crystal, symmetry, case, theory, remark, result
"Si/Ce co-substituted Pca2₁ HfO2 (Si on 3.12% of cation sites, Ce on 3.12% of cation sites)", -, "zero external stress, one Hf30SiCeO64 SQS supercell, one domain, index 1 for the long axis and 3 for the polar axis, pointing along P relative to fluorite", r2SCAN+rVV10, "not checked against measurements; uncertain, as one strain is very soft", piezoelectric constant d33 -2.3 pm/V; piezoelectric constant d31 -4.2 pm/V; piezoelectric constant d32 -1.6 pm/V; piezoelectric constant d15 -4.2 pm/V; piezoelectric constant d24 8.2 pm/V
wurtzite AlN with Y on 33.3% of the cation sites, -, "(0001) film at +2% biaxial strain, one quasi-random Al32Y16N48 cell, uniform polarization reversal through the layered hexagonal structure", r2SCAN+rVV10, this method missed its lab check; real films switch at far lower fields, intrinsic coercive field from the path's steepest slope (forward) 23.1 MV/cm; intrinsic coercive field from the path's steepest slope (backward) 23.5 MV/cm
Zn2SnO4 (P4122) with Si on 12.5% of the Sn sites (1.5×10²¹ cm⁻³), -, "periodic array of neutral dopants, at the undoped r2SCAN lattice, no spin-orbit coupling", TASK on r2SCAN geometries, not checked against measurements, number of free carriers per dopant in the host's bands 0.00
gaseous InH, -, name: indium monohydride, G0W0@ωB97X-D3(BJ)//ωB97X-D3(BJ), not checked against measurements, "binding energy of occupied level 2 (counted from the highest, with levels of like energy grouped) 12.7 eV; binding energy of occupied level 3 (counted from the highest, with levels of like energy grouped) 24.5 eV"
Ta(C2H2O3)(OH)4⁻ (aq), -, "distorted octahedral, singlet, ligand bound by 1 alcohol O and 1 carboxyl O; ligand, in any protonation state: glycolate", B3LYP-D4/C-PCM with no outer waters, -, highest harmonic wavenumber 3834 cm-1
a-Si3N4 slab carrying 4.3 F and 4.3 NH per nm² of surface, -, "etch step (*N)2SiF2 + ClF3(g) → (*N)SiF3 + *N(ClF2) (ClF3 breaking the Si-N back bond; once the site has reacted with 1 HF), fourfold-coordinated Si, initially 1.58/1.58 Å from its F neighbors and 1.72/1.74 Å from its N neighbors, 1.72 Å bond dissociates, 1.16 nm² simulation cell", r2SCAN+rVV10, "its edge-sharing tetrahedra may be unusually reactive; one patch of a glass that a learned potential made; one site of one small amorphous model; the surface is metastable, as it has a lower form", "change in the cell's outward dipole (with the products adsorbed, from the surface before the step) -0.27 e Å"
amorphous In-Ga-Zn oxide (In:Ga:Zn = 5:1:3), -, "Ga atom (bonded to 5 O; 2.37 Å from the defect) at interstitial H (charge -1; as H on metal; nearest metals Zn at 1.7 Å, Zn at 1.9 Å, In at 2.3 Å, Ga at 2.4 Å and Zn at 3.1 Å)", LAK on r2SCAN geometries, such values missed their lab check; a learned potential made the glass; usually not the lowest form at this charge, quadrupole coupling C_Q of ⁷¹Ga 21.4 MHz
ferroelectric orthorhombic (Pca2_1) Hf0.5Zr0.5O2(001) sandwiched between short-circuited Si-terminated CoSi2(001) electrodes, -, "8 cation planes thick, ordered alloy, fluorite-type CoSi2 strained to fit the film, abrupt single-domain model, polarization counted from cubic fluorite, with 1/2 O removed and 1/2 F added for each outermost cation at its top interface, polarized toward the top interface", PBEsol with a finer k-mesh on r2SCAN+rVV10 geometries, the same calculation in HSE06 missed its lab check; the electrode is strained by up to 5.1%, electron barrier (interface that the polarization points away from) 1.34 eV; electron barrier (interface that the polarization points toward) 1.63 eV; hole barrier (interface that the polarization points away from) 2.68 eV; hole barrier (interface that the polarization points toward) 2.40 eV
stepped W(110) surface with a single Au adatom at a close-packed step, -, -, transition-state theory on r2SCAN+rVV10, this method missed its lab check on barriers; the slab's magnetism may be an artefact, rate per path of hopping along the step's foot (25 °C) 1.7e+07 s⁻¹; rate per path of hopping along the step's foot (100 °C) 1.6e+08 s⁻¹; rate per path of hopping along the step's foot (250 °C) 2e+09 s⁻¹; rate per path of hopping along the step's foot (400 °C) 8.1e+09 s⁻¹
near-interfacial V_Si center in a SiO2-on-Si(111) stack, -, "depth 4.9 Å in Si (interface 1), site coordinated by 4 Si", r²SCAN, one site in one model; a nearby site is lower; a lower state of another sort isn't counted; the same calculation in HSE06 missed its lab check, effective correlation energy U (charge 0) 0.74 eV
C, Fd-3m, "S on C's site, net spin 0 μB at charge 0 and 1 μB at charge -1", r²SCAN, a lower electronic state was found; one charge would lose its carrier to a band; such energies were too low in their lab check, vertical photoionization energy (electron release from charge -1) 0.12 eV; vertical emission energy if radiative (hole capture at charge -1) 4.24 eV
unmodified GaN (10-10) surface, -, "ordered monolayer of the amine C10H6F17N (R-NH2 → RNH2*, R = 1H,1H,2H,2H-perfluorodecyl), surface density 3.04 molecules per nm², 1 in each cell", r2SCAN+rVV10 on rev-vdW-DF2 geometries, "this kind of calculation missed its lab check; such changes were mostly too negative; protons moved, so the layer isn't quite the equation's product", "change in work function on coating (the step in the vacuum level, with no band bending) 0.19 eV"
amorphous In-Ga oxide (In:Ga = 1:2), -, "In atom (bonded to 6 O; 3.94 Å from the defect) at an O vacancy with one H 3.6 Å away (charge -1; as H on metal; the missing O was bonded to 1 In and 2 Ga; the metals nearest to the vacant site are In at 1.5 Å, Ga at 1.7 Å, In at 2.5 Å, Ga at 3.0 Å and Ga at 3.3 Å)", LAK on r2SCAN geometries, "such values missed their lab check, which had only other elements; a learned potential made the glass; metals trap two of the electrons, and in HSE06 such forms are almost never as stable as charge +1", quadrupole coupling C_Q of ¹¹⁵In 210 MHz
amorphous Ga-Zn oxide (Ga:Zn = 1:1), -, "O atom (neighbours Ga at 1.83 Å (which has 4 O), Zn at 1.92 Å (4 O), Zn at 2.00 Å (3 O); 3.23 Å from the defect) at an O vacancy (charge 0; the missing O was bonded to 4 Zn; nearest metals Zn at 1.8 Å, Zn at 1.8 Å, Zn at 1.9 Å, Zn at 3.0 Å and Ga at 3.3 Å)", r²SCAN, such values missed their lab check; a learned potential made the glass, quadrupole coupling C_Q of ¹⁷O 5.32 MHz; field-gradient asymmetry η 0.42
P63mc 4H-SiC with 1.56% substitution of Si by Mn (7.6×10²⁰ cm⁻³), -, "neutral dopant in a periodic supercell, quasi-cubic site with 4 C neighbors, undoped r2SCAN lattice parameters, 3m site symmetry, without SOC", HSE06 on r2SCAN geometries, "not checked against measurements; another form is close in energy, and other methods may prefer it", "dopant scattering potential for electrons (rms matrix element times cell volume, between states 1.18 Å⁻¹ apart and 0.00 eV from the band edge) 28 eV Å³"
"TiO2 (rutile, 12 f.u.) with B-for-Ti substitution (×3) and interstitial B (×1)", -, "lowest in energy of the arrangements tried, cell shape and volume relaxed, space group P1", DD-PBE0 on r2SCAN+rVV10 geometries, not checked against measurements; the rutile cell is partly reconstructed; the rutile cell can't hold a distortion that may lower it, computed band gap 3.93 eV